Calculated properties

| compound | case | method | remark | surface excess energy per unit area relative to the parent crystal, averaged over both sides [J/m²] | total energy relative to the bulk m-phase (P21/c) [meV per cation] | magnitude of the vacuum potential step across the slab [eV] |
|---|---|---|---|---|---|---|
| a free-standing (001) film of 4 cation layers cut from tetragonal (P42/nmc) ZrO2 | indexed on a 3.6 × 3.6 × 5.2 Å cell, in-plane lattice relaxed, with areas as cut, bare | PBEsol on r2SCAN+rVV10 geometries | not checked against measurements; the film left that phase as it relaxed, and what it became depends on the search | 0.885 | 435.6 | 0.00 |